Within PW91, ordered BiSb0.25As0.75 (space group R3m) is found to have a density of states within about 0.4 eV of the Fermi level of 0.143 states/eV per atom.